DFT results

According to ωB97M-V/SMD//B3LYP-D4, the aqueous cleavage of the Si-O bond of SiF3-OSn(OH)3 (a cluster model of a silicate of Sn) by H3PO4 (3 further explicit waters, etchant at 1 mol/L, associative path) (remark: this method missed its lab check; includes the metal's uptake of water; the metal may hold too few waters; forms with a further bridge, which can be much lower, were left out) has an electronic energy of the third intermediate relative to the separated reactants (adduct) of -136.8 kJ/mol, an electronic energy of the fourth transition state relative to the separated reactants (H transfer) of -131.1 kJ/mol, an electronic energy of the fourth intermediate relative to the separated reactants (adduct) of -137.9 kJ/mol, an electronic energy of the fifth transition state relative to the separated reactants (Si-O breaks) of -107.0 kJ/mol and an electronic energy of the product complex relative to the separated reactants of -121.6 kJ/mol. According to ωB97M-V/SMD//B3LYP-D4, the Si–N scission of a water-solvated silicon nitride cluster (Si(NH2)3-NHSi(OH)3) by HF in combination with the H3O⁺ cation (1 M pre-complexed etchant, +3 explicit H2O, associative route) (remark: this method missed its lab check) has an electronic energy of the third intermediate relative to the separated reactants (adduct) of -192.4 kJ/mol, an electronic energy of the fourth transition state relative to the separated reactants (2 H transfers) of -184.9 kJ/mol, an electronic energy of the fifth transition state relative to the separated reactants (H transfer) of -210.6 kJ/mol, an electronic energy of the fifth intermediate relative to the separated reactants (adduct) of -254.3 kJ/mol and an electronic energy of the sixth transition state relative to the separated reactants (H transfer) of -223.1 kJ/mol. At the ωB97M-V/SMD//B3LYP-D4 level, the aqueous cleavage of the Si-N bond of SiCl(OH)2-NHSiH3 (a cluster model of nitride with leftover Cl) by HF with H3PO4 (3 further explicit waters, etchant at 1 mol/L, its parts already together, associative path) (remark: this method missed its lab check) shows an electronic energy of the third intermediate relative to the separated reactants (adduct) of -95.2 kJ/mol, an electronic energy of the fourth transition state relative to the separated reactants (Si-O breaks) of -56.7 kJ/mol, an electronic energy of the fourth intermediate relative to the separated reactants (adduct) of -93.8 kJ/mol, an electronic energy of the fifth transition state relative to the separated reactants (Si-N breaks) of -58.2 kJ/mol and an electronic energy of the product complex relative to the separated reactants of -108.7 kJ/mol.